Computed values

Ba2DyCu4O8 in Cmmm by DFT-r2SCAN → mean Bader basin volume (Ba) 22.1 Å³, mean Bader basin volume (Dy) 12.7 Å³, mean Bader basin volume (Cu) 11.1 Å³, mean Bader basin volume (O) 12.5 Å³
Hf3 N1 Sc1 in Pmn2₁, No. 31 by DFT-r2SCAN → mean Bader basin volume (Sc) 12.5 Å³, mean Bader basin volume (Hf) 22.9 Å³, mean Bader basin volume (N) 12.1 Å³
La3 Mn1 O6 S3 W1 in P6₃/m, No. 176 by DFT-r2SCAN → mean Bader basin volume (La) 18.1 Å³, mean Bader basin volume (Mn) 9.1 Å³, mean Bader basin volume (W) 9.2 Å³, mean Bader basin volume (O) 12.4 Å³, mean Bader basin volume (S) 22.8 Å³
B2 Ca2 Rh5 Sb1 in P4/mbm, No. 127 by DFT-r2SCAN → mean Bader basin volume (Ca) 11.4 Å³, mean Bader basin volume (Rh) 17.5 Å³, mean Bader basin volume (B) 8.0 Å³, mean Bader basin volume (Sb) 19.2 Å³
Cs3Rh2O4 in Cmcm by DFT-r2SCAN → mean Bader basin volume (Cs) 32.9 Å³, mean Bader basin volume (Rh) 18.7 Å³, mean Bader basin volume (O) 14.1 Å³
Ir1 K4 O5 in I4, No. 79 by DFT-r2SCAN → mean Bader basin volume (K) 19.7 Å³, mean Bader basin volume (Ir) 13.6 Å³, mean Bader basin volume (O) 16.3 Å³
Ca1 S4 Sc2 in Fd-3m, No. 227 by DFT-r2SCAN → mean Bader basin volume (Ca) 15.3 Å³, mean Bader basin volume (Sc) 10.3 Å³, mean Bader basin volume (S) 32.8 Å³
Ag3 In1 Sb4 Sr2 in P-4m2, No. 115 by r²SCAN+rVV10 → mean Bader basin volume (Sr) 21.9 Å³, mean Bader basin volume (Ag) 23.5 Å³, mean Bader basin volume (In) 25.8 Å³, mean Bader basin volume (Sb) 33.2 Å³
Mg5MnO6 in C2/m by r²SCAN+U → mean Bader basin volume (Mg) 4.5 Å³, mean Bader basin volume (Mn) 9.2 Å³, mean Bader basin volume (O) 13.9 Å³
C8H5F in P21 by r²SCAN+rVV10 → mean Bader basin volume (C) 11.8 Å³, mean Bader basin volume (H) 6.4 Å³, mean Bader basin volume (F) 16.4 Å³
Cu4 Pd2 Pt3 in C2/m, No. 12 by DFT-r2SCAN → mean Bader basin volume (Pd) 14.7 Å³, mean Bader basin volume (Pt) 17.0 Å³, mean Bader basin volume (Cu) 10.6 Å³
Cu1 Ge1 Pt2 in P4/mmm, No. 123 by DFT-r2SCAN → mean Bader basin volume (Pt) 17.2 Å³, mean Bader basin volume (Cu) 10.1 Å³, mean Bader basin volume (Ge) 12.3 Å³
Ni1 Sn7 Y3 in Amm2, No. 38 by DFT-r2SCAN → mean Bader basin volume (Y) 17.4 Å³, mean Bader basin volume (Ni) 16.1 Å³, mean Bader basin volume (Sn) 28.7 Å³
AgMn4Se8 in F-43m by DFT-r2SCAN → mean Bader basin volume (Ag) 22.2 Å³, mean Bader basin volume (Mn) 10.8 Å³, mean Bader basin volume (Se) 28.3 Å³
YIrH5 in Immm by DFT-r2SCAN → mean Bader basin volume (Y) 13.8 Å³, mean Bader basin volume (Ir) 19.3 Å³, mean Bader basin volume (H) 5.6 Å³
Ba4 Ir2 O10 Ti1 in Cmc2₁, No. 36 by DFT-r2SCAN → mean Bader basin volume (Ba) 22.8 Å³, mean Bader basin volume (Ti) 7.0 Å³, mean Bader basin volume (Ir) 11.6 Å³, mean Bader basin volume (O) 13.1 Å³
LaScPd2Sn2 in P-3m1 by DFT-r2SCAN → mean Bader basin volume (La) 24.2 Å³, mean Bader basin volume (Sc) 11.4 Å³, mean Bader basin volume (Pd) 23.9 Å³, mean Bader basin volume (Sn) 26.3 Å³
K2 O7 Te1 U1 in P2₁/c, No. 14 by DFT-r2SCAN → mean Bader basin volume (K) 19.5 Å³, mean Bader basin volume (U) 14.7 Å³, mean Bader basin volume (Te) 8.6 Å³, mean Bader basin volume (O) 15.8 Å³
Ac2ONI in I-4m2 by r²SCAN+rVV10 → mean Bader basin volume (Ac) 25.6 Å³, mean Bader basin volume (O) 14.9 Å³, mean Bader basin volume (N) 17.9 Å³, mean Bader basin volume (I) 47.7 Å³
Fe1 Ga1 Ru2 in P4/mmm, No. 123 by DFT-r2SCAN → mean Bader basin volume (Ru) 15.9 Å³, mean Bader basin volume (Fe) 10.1 Å³, mean Bader basin volume (Ga) 10.7 Å³
Co1 O10 P2 V2 in P2₁/c, No. 14 by r²SCAN+U → mean Bader basin volume (Co) 9.3 Å³, mean Bader basin volume (V) 7.2 Å³, mean Bader basin volume (P) 2.8 Å³, mean Bader basin volume (O) 14.2 Å³
Mn1 Pt3 Rh12 in P4/mmm, No. 123 by DFT-r2SCAN → mean Bader basin volume (Mn) 9.9 Å³, mean Bader basin volume (Rh) 13.9 Å³, mean Bader basin volume (Pt) 15.7 Å³
Cs1 K2 O7 Rb1 V2 in C2/m, No. 12 by DFT-r2SCAN → mean Bader basin volume (Cs) 32.5 Å³, mean Bader basin volume (Rb) 25.4 Å³, mean Bader basin volume (K) 21.9 Å³, mean Bader basin volume (V) 7.7 Å³, mean Bader basin volume (O) 19.3 Å³
Pb1 Pt2 Yb2 in P4/mbm, No. 127 by DFT-r2SCAN → mean Bader basin volume (Yb) 15.3 Å³, mean Bader basin volume (Pt) 26.1 Å³, mean Bader basin volume (Pb) 28.1 Å³
F3 Mn2 O1 in Pnma, No. 62 by r²SCAN+U → mean Bader basin volume (Mn) 9.2 Å³, mean Bader basin volume (O) 15.7 Å³, mean Bader basin volume (F) 14.8 Å³
Np1 O7 Rb12 in R-3, No. 148 by r²SCAN+rVV10 → mean Bader basin volume (Rb) 49.9 Å³, mean Bader basin volume (Np) 14.3 Å³, mean Bader basin volume (O) 19.8 Å³
InZr3F15 in R-3c by DFT-r2SCAN → mean Bader basin volume (In) 11.1 Å³, mean Bader basin volume (Zr) 9.2 Å³, mean Bader basin volume (F) 13.1 Å³
B4 H20 Mg1 N4 Na2 in I4₁/a, No. 88 by DFT-r2SCAN → mean Bader basin volume (Na) 10.3 Å³, mean Bader basin volume (Mg) 5.6 Å³, mean Bader basin volume (B) 3.1 Å³, mean Bader basin volume (N) 16.3 Å³, mean Bader basin volume (H) 8.3 Å³
Co3Ni2Ir2 in C2/m by DFT-r2SCAN → mean Bader basin volume (Co) 10.5 Å³, mean Bader basin volume (Ni) 10.5 Å³, mean Bader basin volume (Ir) 15.5 Å³
F1 O5 V3 in Pm, No. 6 by r²SCAN+U → mean Bader basin volume (V) 7.2 Å³, mean Bader basin volume (O) 11.8 Å³, mean Bader basin volume (F) 11.0 Å³
Cl3 Cu1 H2 O2 Pb2 in I4₁/acd, No. 142 by r²SCAN+rVV10 → mean Bader basin volume (Pb) 23.3 Å³, mean Bader basin volume (Cu) 13.2 Å³, mean Bader basin volume (O) 14.1 Å³, mean Bader basin volume (H) 2.1 Å³, mean Bader basin volume (Cl) 28.4 Å³
C₁₅H₁₅MnN₅O₄ in P-1, No. 2 by r²SCAN+rVV10 → mean Bader basin volume (Mn) 11.0 Å³, mean Bader basin volume (C) 9.5 Å³, mean Bader basin volume (O) 17.1 Å³, mean Bader basin volume (N) 12.8 Å³, mean Bader basin volume (H) 5.7 Å³